First-principles data

Al2Au2BaMg [P-3m1]
functional: DFT-PBEsol
bulk modulus: 65 GPa

Ba2S6TiZr [Fm-3m]
functional: MACE-MPA-0 (machine-learned potential)
bulk modulus: 63 GPa

IrMn5 [C2/m]
functional: DFT-PBEsol
remark: not the ground state
bulk modulus: 267 GPa

Sc2SeTe [P63/mmc]
functional: DFT-PBEsol
bulk modulus: 79 GPa

Mo2Ta [Cmcm]
functional: SevenNet-0 (machine-learned potential)
bulk modulus: 237 GPa

CuLaPtY [Amm2]
functional: PET-MAD-S 1.6 (machine-learned potential)
bulk modulus: 65 GPa

AlCu2InPt2Ti2 [P-4m2]
functional: DFT-PBEsol
bulk modulus: 170 GPa

AgNiY [Imma]
functional: MACE-MPA-0 (machine-learned potential)
bulk modulus: 85 GPa